Calculated properties

- Mg₂Pd (Pnma, No. 62): PBE formation energy from the elements -0.52 eV per atom
- InTe (R-3m, No. 166): PBE net magnetic moment μ 0.00 μB per atom
- Li₂Be₂O₃ (C2/m, No. 12): r2SCAN, of the electrons alone, at long wavelengths real part of the refractive index 1.642, birefringence Δn 0.087
- LiMg2Ta3O10 (Amm2): HSE06 calculated electronic band gap 4.92 eV
- BaSn₂Te₂S (Pm, No. 6): r2SCAN formation energy from the elements -0.95 eV per atom
- Sr₂I₃Br (Pmc2₁, No. 26): r2SCAN+rVV10 elastic shear modulus 9.6 GPa, modulus of elasticity 25 GPa
- LuPaO4 (P4/mmm), temperature: 300: Boltzmann equation in r2SCAN average κ_L (r2SCAN, 300 K) 10.4 W m-1 K-1
- BaPt2Sb2 (P4/nmm): r2SCAN, from the optical spectrum free-carrier plasma energy 4.26 eV